Calculated properties

Experimentally, unstrained Nb5Si3 (I4/mcm) has a band gap of 0 eV (metallic, no gap).
Task: estimate the HSE06 result for Nb5Si3 in I4/mcm, no. 140 (+3% strain along [100], no Poisson relaxation).
Answer: calculated bandgap energy 0.00 eV

Task: estimate the SevenNet-l3i5 (machine-learned potential) result for Mg3Zn4Te7 in Cm.
Answer: G_H 16.38 GPa, polycrystalline Young's modulus (Hill) 43.18 GPa, Poisson's ratio ν_H in the Hill approximation 0.318, polycrystalline longitudinal sound velocity 3.657 km/s, polycrystalline shear wave velocity 1.889 km/s and Debye temperature Θ_D from the average sound velocity 198.9 K

Task: estimate the HSE06 result for LiPtPd2 in P4/mmm, no. 123 (keeping the MgPtPd2 lattice).
Answer: bulk modulus K 100 GPa

Task: estimate the LDA result for V2MoSe6 in P-1, no. 2 (C2/m ordering).
Answer: electronic DOS in a window of about ±0.4 eV centered on the Fermi energy 0.472 states/eV per atom

Task: estimate the SevenNet-0+D3(BJ) (machine-learned potential) result for CdHfF6 in P4/mmm, no. 123.
Answer: formation enthalpy -2.93 eV atom⁻¹

Q: What does PBEsol give for Ru2AgCu5 in P3m1, no. 156 (+3% axial strain in the [0001] direction)?
A: The electronic DOS in a window of about ±0.2 eV centered on the Fermi energy is 0.798 states/eV per atom, the strain energy is 7.813 meV per atom and the uniaxial stress (tension positive) is 6.641 GPa.

Task: estimate the HSE06 result for CdSc2O4 in Fd-3m, no. 227 (at a pressure of 4 GPa).
Answer: volume per atom 12.8 Å³/atom

Task: estimate the r²SCAN+D3(BJ) result for C8H12S4 in P-1, no. 2.
Answer: calculated minimum direct band gap 1.701 eV